{"formula": "monoclinic As2Se3", "sg": "P21/c", "case": "Ba on As's site, on the 4e site with 3 Se neighbours at a mean 2.42 Å", "xc": "HSE", "remark": "not checked against measurements", "(−/+) transition level above the valence band [eV]": 0.96, "(−/+) transition level below the conduction band [eV]": 1.08}
{"formula": "corundum (alumina)", "case": "Mo incorporated on the Al sublattice (MoAl), charge -1, spin 1, about C3 symmetry, nucleus: O with 4 Al at 1.85 to 1.98 Å, 3.8 Å from the atom with the most spin, mean of 3 alike", "xc": "PBEsol on HSE06 geometries", "¹⁷O isotropic hyperfine coupling constant [MHz]": -1.42, "¹⁷O anisotropic hfi parameter (A∥ − a)/2 [MHz]": -0.23, "¹⁷O quadrupole coupling constant [MHz]": 2.22, "site spin magnetisation (Voronoi-cell integration) [electrons]": 0.001}
{"formula": "beta-silicon nitride", "sg": "P6₃/m", "case": "Ir at an interstitial site (Irᵢ), charge +1, spin 1, about S6 symmetry, nucleus: N with 3 Si at 1.73 to 1.74 Å, 3.29 Å from the atom with the most spin, mean of 6 alike", "xc": "r2SCAN on HSE06 geometries", "¹⁴N quadrupole coupling constant e²qQ/h [MHz]": -2.36, "site spin magnetisation (Voronoi-cell integration) [electrons]": -0.003}
{"formula": "TaC", "sg": "Fm-3m", "case": "Sb migration by the vacancy mechanism, on Ta's site, paired with a vacancy of Ta", "xc": "RPBE on r2SCAN geometries", "remark": "the same calculation in r2SCAN missed its lab check", "activation energy of diffusion at a fixed vacancy concentration [eV]": 4.88}
{"formula": "periodic (110) heterostructure of alternating BaTiO₃ and BaZrO₃ perovskite layers", "case": "2 and 2 cation planes in turn, stress-free, space group Pma2, pseudocubic axes a ≤ b", "xc": "GGA-PBEsol", "remark": "not checked against measurements", "mean polar displacement Δ_Ti along a [Å]": 0.000, "average polar shift of Ti in the b direction [Å]": 0.000, "mean Ti polar displacement along the c axis [Å]": 0.193}
{"formula": "Zr(NMe2)4 adsorbed on bare α-quartz SiO2(0001), closed by siloxane bridges", "case": "associative (non-dissociative) adsorption at 0.70 nm⁻²", "xc": "ωB97M-V//r2SCAN+rVV10", "remark": "not checked against measurements", "electronic adsorption energy ΔE_ads, exothermic negative [eV]": -0.72}
{"formula": "amorphous indium gallium oxide with an atomic In:Ga ratio of 2:1", "case": "O atom (bonded to 3 In; 3.40 Å from the defect) at an O vacancy holding one H (charge +1; as H on metal; the missing O was bonded to 2 In and 1 Ga; nearest metals Ga at 2.0 Å, In at 2.1 Å, In at 2.2 Å, In at 3.4 Å and In at 3.6 Å)", "xc": "LAK on r2SCAN geometries", "remark": "such values missed their lab check; a learned potential made the glass; includes a lasting rearrangement of the glass", "electric quadrupole coupling constant C_Q of the O-17 nucleus [MHz]": 5.41}
{"formula": "BN (boron nitride)", "sg": "P6₃mc", "case": "wurtzite, uniaxial tension along [10-10], all other stress components relaxed", "xc": "r²SCAN", "strain energy at 11.2% tensile strain [meV/atom]": 169.6, "strain energy at 11.9% tensile strain [meV/atom]": 184.4, "strain energy at 12.5% tensile strain [meV/atom]": 198.9}
{"formula": "initially bare Rh(100), after adsorbing 7.0 F per nm²", "case": "removal of one surface atom as RhF3(g), 1.15 nm² cell", "xc": "RPBE//r2SCAN+rVV10", "remark": "not checked against measurements; an upper bound", "lowest removal energy found among the sites, with any ligands supplied by the surface [eV]": 3.84}
{"formula": "the reaction Ni(CO)4(g) + 9 AlH(CH3)2(g) → NiAl3(s) + 6 Al(CH3)3(g) + 4 CO(g) + 9/2 H2(g)", "xc": "r2SCAN+rVV10//rev-vdW-DF2", "remark": "this method missed its lab check, putting depositions too far uphill", "ΔE_rxn (electronic) [eV]": -3.20, "reaction free energy ΔG(T = 200 °C, pi = 1 bar for each gas) [eV]": -5.07, "reaction free energy ΔG(T = 300 °C, pi = 1 bar for each gas) [eV]": -5.47, "reaction free energy ΔG(T = 400 °C, pi = 1 bar for each gas) [eV]": -5.85}
{"formula": "polar orthorhombic (Pca21) HfO2 with Y on 12.5% of the cation sites and compensating vacancies on 3.12% of the O sites", "case": "(111) film at -2% biaxial strain, one quasi-random Hf28Y4O62 cell, single domain, axis 1 the long one and 3 along the polarization as counted from fluorite", "xc": "r2SCAN+rVV10", "remark": "not checked against measurements", "33 component of the piezoelectric stress tensor e [C/m2]": -1.07, "31 component of the piezoelectric stress tensor e [C/m2]": -0.36, "32 component of the piezoelectric stress tensor e [C/m2]": -1.03, "15 component of the piezoelectric stress tensor e [C/m2]": 0.16, "24 component of the piezoelectric stress tensor e [C/m2]": 0.66}
{"formula": "cluster of 4 Re atoms on Cu(111)", "case": "no reaction with the surface", "xc": "r2SCAN+rVV10", "remark": "this method missed its lab check", "energy of the heaped or upright form relative to the flat-lying form [eV]": 1.78}
{"formula": "the reaction SiH2Cl2* → SiHCl2* + H* on Si-terminated TaSi2(10-12) precovered with 7.9 Br per nm²", "case": "1.53 nm² cell", "xc": "optB88-vdW//rev-vdW-DF2", "remark": "the same calculation in rev-vdW-DF2 missed its lab check on clean surfaces' barriers; the surface itself rearranges; the layer rearranges into a higher form than its reference, and a lower one may exist; the layer has a lower arrangement that the search missed; may include a further rebuilding of the surface; the barrier may be far too high, as the top wasn't joined to the reactant; no saddle, as the path falls straight to the products", "ΔE from the separately adsorbed products to the top of the proposed path [eV]": 1.21}
{"formula": "isolated aluminum adatom on the (111) surface of gold subjected to 1.5% tensile biaxial strain", "xc": "transition-state theory on r2SCAN+rVV10", "remark": "not checked against measurements; the adatom is metastable, as it's lower once it enters or rearranges the surface; the prefactor is assumed, and may be tenfold off", "exchange rate per path with a surface atom at 25 °C [s⁻¹]": 9.2e+09, "exchange rate per path with a surface atom at 100 °C [s⁻¹]": 3.2e+10, "exchange rate per path with a surface atom at 250 °C [s⁻¹]": 1.4e+11}
{"formula": "zircon (ZrSiO₄)", "case": "H at an interstitial site paired with La incorporated on the Zr sublattice (Hᵢ–La_{Zr}), charge 0, atom: O with 1 H at 0.99 Å, 1 Si at 1.70 Å, 1 Zr at 2.37 Å and 1 La at 2.59 Å, 1.0 Å from the defect", "xc": "PBEsol ΔSCF on r2SCAN geometries", "remark": "such values missed their lab check", "O 1s core-level shift relative to the perfect crystal [eV]": 2.19}
{"formula": "Si₅₂N₅₆H₁₆ model of Si-rich a-SiN:H with 13% hydrogen content", "case": "reaction Si-N + HCl → Si-Cl + H-N of one molecule with one Si-N bond, at one 1.76 Å bond selected for its low-energy transition state, attacked Si coordinated to 3 N and 1 Si, leaving N to 3 Si at 106° and 117° to that bond", "xc": "r2SCAN+rVV10", "remark": "the glass is a bond-switching model; the attacked bond doesn't fully break", "computed Γ–Γ gap of the periodic cell in the product configuration [eV]": 2.48}
{"formula": "monoclinic zirconia", "case": "N incorporated on the O sublattice paired with C incorporated on the O sublattice (NO–CO), charge +2, spin 1/2, on the O site with 3 Zr at a mean 2.09 Å and the O site with 3 Zr at a mean 2.09 Å, about C1 symmetry, nucleus: O with 4 Zr at 2.12 to 2.37 Å, 3.53 Å from the atom with the most spin", "xc": "HSE", "¹⁷O isotropic hyperfine coupling constant [MHz]": -5.13, "¹⁷O anisotropic hfi parameter (A∥ − a)/2 [MHz]": -1.55, "¹⁷O quadrupole coupling constant [MHz]": -0.57, "nuclear quadrupole coupling asymmetry η": 0.70, "site spin magnetisation (Voronoi-cell integration) [electrons]": 0.010, "spin-up minus spin-down s occupation in the atom's PAW sphere [electrons]": 0.001}
{"formula": "orthorhombic antimony trisulfide", "case": "Zn incorporated on the Sb sublattice (ZnSb), Wyckoff 4c, CN = 6 (S), d_avg = 2.84 Å, μi = μi(elemental phase)", "xc": "HSE", "remark": "not checked against measurements", "formation energy ΔEf with the Fermi level at the center of the bandgap [eV]": -0.64, "stable charge state q at midgap EF [e]": -1, "ΔEf(q = +1) with the Fermi energy at the VBM [eV]": -0.94, "ΔEf(q = -1) with the Fermi energy at the VBM [eV]": 0.28}
{"formula": "m-hafnium oxide", "case": "Mg incorporated on the Hf sublattice paired with C incorporated on the O sublattice (MgHf–CO), charge 0, spin 1, on the O site with 3 Hf at a mean 2.08 Å, about C1 symmetry, nucleus: Mg with 6 O at 1.99 to 2.31 Å and 1 C at 2.36 Å, part of the defect, 2.36 Å from the atom with the most spin", "xc": "PBEsol on HSE06 geometries", "remark": "the ground state is unsure; the sign means little, as η is near 1", "²⁵Mg nuclear quadrupole coupling constant [MHz]": 3.75}
{"formula": "the gas-phase ligand exchange Si(CH3)3(N(CH3)2) + GeH4 → SiH(CH3)3 + GeH3N(CH3)2", "xc": "PBE0-D3(BJ)//ωB97X-D3(BJ)", "remark": "not checked against measurements", "ΔrH(298 K) [kJ/mol]": 57.2}
{"formula": "Al(CH₃)* on Al-terminated D0₂₃ (tI16) ZrAl₃(110)", "xc": "rev-vdW-DF2", "shortest Al(adsorbate)–Al(surface) bond length [Å]": 2.56, "d_Al–C of the adsorbed species [Å]": 1.98, "d_C–H of the adsorbed species [Å]": 1.10}
{"formula": "LaAlO₃ in the amorphous state", "case": "one H2O molecule, most stable site in a single supercell, center 2.28 Å from the nearest unperturbed host atom, shortest guest–host distance d(H–O) = 1.51 Å", "xc": "PBE0-D3(BJ) on r2SCAN+rVV10 geometries", "remark": "not checked against measurements; a learned potential made the glass; for the intact gas, which may also react with the glass; a structure isn't fully relaxed", "ΔE_sol (free gas → dissolved state, negative if exothermic) [eV]": -1.16}
{"formula": "ZrSi₂ (zirconium disilicide)", "sg": "Cmcm", "case": "S bound to the Zr vacancy", "xc": "r²SCAN", "remark": "not checked against measurements", "common logarithm of the vacancy content per matrix atom that puts half of the S in S–vacancy complexes at 100 °C": -32.8, "common logarithm of the vacancy content per matrix atom that puts half of the S in S–vacancy complexes at 400 °C": -18.5, "common logarithm of the vacancy content per matrix atom that puts half of the S in S–vacancy complexes at 800 °C": -11.8}
{"formula": "aluminum interstitial in amorphous La₂O₃", "case": "charge: +3, configurational average over supercells", "xc": "r2SCAN+rVV10 on r2SCAN geometries", "remark": "not checked against measurements; a learned potential made the glass; may be too low, as a lower state was found; the glass settles at the lowest site, which raises the barrier; a lower path may be missing; a saddle is unconfirmed", "barrier to diffuse 10 Å from its lowest-energy site [eV]": 4.48}
{"formula": "In-Ga-Zn oxide (amorphous, 2:3:1 metal atomic ratio)", "case": "Ga atom (bonded to 4 O; 3.40 Å from the defect) (the lower in coupling of 2 such) at an O vacancy holding one H (charge -1; as H on metal; the missing O was bonded to 2 In, 1 Ga and 1 Zn; nearest metals In at 2.1 Å, Zn at 2.1 Å, Ga at 2.3 Å, In at 2.9 Å and Ga at 3.4 Å)", "xc": "HSE06 on r2SCAN geometries", "remark": "such values missed their lab check; a learned potential made the glass; it may ionize in a larger cell; metals trap two of the electrons, and in HSE06 such forms are almost never as stable as charge +1", "⁷¹Ga quadrupole coupling constant (C_Q) [MHz]": -13.8}
{"formula": "amorphous gallium zinc oxide with an atomic Ga:Zn ratio of 5:1", "case": "O atom (bonded to 2 Ga and 1 Zn; 2.78 Å from the defect) at an O vacancy holding one H (charge -1; as H on metal; the missing O was bonded to 3 Ga; nearest metals Ga at 1.8 Å, Ga at 1.8 Å, Ga at 2.5 Å, Ga at 3.4 Å and Ga at 3.7 Å)", "xc": "HSE06 on r2SCAN geometries", "remark": "such values missed their lab check; a learned potential made the glass; metals trap two of the electrons", "electric quadrupole coupling constant C_Q of the O-17 nucleus [MHz]": 6.42}
{"formula": "an O vacancy near the interface of SiO2 on relaxed Si0.25Ge0.75(001)", "case": "0.1 Å into the Si0.25Ge0.75 from interface 1, total charge +1, reaction: Si-H-Si → Si-Si + H on a nearby anion", "xc": "r²SCAN", "remark": "one path at one site in one model; the products have a lower arrangement; only H's modes are counted; not checked against measurements", "zero-point energy contribution to the forward reaction barrier for hydrogen (¹H) [eV]": -0.066, "change in forward barrier height due to zero-point energy, deuterated [eV]": -0.047, "zero-point correction to the reverse barrier with hydrogen [eV]": -0.150, "ZPVE correction to the reverse reaction barrier with D [eV]": -0.106, "ZPE correction to ΔE_rxn with ordinary hydrogen (protium) [eV]": 0.084, "ZPE correction to ΔE_rxn with D in place of H [eV]": 0.059}
{"formula": "wurtzite beryllium oxide", "sg": "P6₃mc", "case": "V_{Be}-mediated Mg_{Be} diffusion, path: the lowest for long-range travel within one plane, charge -2", "xc": "r²SCAN", "remark": "a rival form or path lies close; not checked against measurements", "migration energy Em at ΔV/V0 = -1.5% (hydrostatic) [eV]": 1.721, "migration energy Em at ΔV/V0 = +1.5% (hydrostatic) [eV]": 1.713, "migration energy at -2% biaxial strain in the (001) plane [eV]": 1.658, "migration energy at +2% biaxial strain in the (001) plane [eV]": 1.784, "migration energy at -1% strain under uniaxial stress along [100], most favorable orientation [eV]": 1.649, "migration energy at +1% strain under uniaxial stress along [100], most favorable orientation [eV]": 1.705}
{"formula": "ordered Hf₀.₅Zr₀.₅O₂", "sg": "Pc", "case": "Ti incorporated on the Hf sublattice paired with La incorporated on the Zr sublattice (TiHf–LaZr), ordered phase of the alloy, minimum-energy defect configuration at each q", "xc": "HSE", "remark": "the pair may not be bound; the supercell may bias an open shell's anisotropy; not checked against measurements", "gradient of formation energy against tensile biaxial strain, (001) plane, charge -3, p-type limit (EF at VBM) [meV/%]": -274, "dE^f/dε under [100] uniaxial tension, charge state -3, EF = EV [meV/%]": -12}
{"formula": "polar orthorhombic (Pca21) Hf₀.₂₅Zr₀.₇₅O₂ with Gd on 6.25% of the cation sites and compensating vacancies on 1.56% of the O sites", "case": "stress-free, one Zr₂₃Hf₇Gd₂O₆₃ SQS, most favourable unconstrained ferroelectric reversal path identified in a cell of 32 f.u.", "xc": "HSE06 on r2SCAN+rVV10 geometries", "remark": "not checked against measurements", "activation barrier for ferroelectric switching [meV per formula unit]": 31.5}
{"formula": "Ir adatom on Ag(110)", "xc": "transition-state theory on r2SCAN+rVV10", "remark": "this method missed its lab check on barriers; the adatom is metastable, as it's lower once it enters or rearranges the surface; functionals disagree on its spin", "single-path hopping rate in the second most favourable direction at 25 °C [s⁻¹]": 4e-20, "single-path hopping rate in the second most favourable direction at 100 °C [s⁻¹]": 1e-13, "single-path hopping rate in the second most favourable direction at 250 °C [s⁻¹]": 2.2e-06, "single-path hopping rate in the second most favourable direction at 400 °C [s⁻¹]": 0.024}
{"formula": "hafnon (hafnium silicate)", "case": "Y incorporated on the Hf sublattice paired with N incorporated on the O sublattice (YHf–NO), charge 0, spin 1, about Cs symmetry, nucleus: O with 1 Si at 1.58 Å, 1 Hf at 2.13 Å and 1 Y at 2.38 Å, 2.61 Å from the atom with the most spin", "xc": "r2SCAN on HSE06 geometries", "¹⁷O quadrupole coupling constant [MHz]": -2.88, "site spin magnetisation (Voronoi-cell integration) [electrons]": 0.048}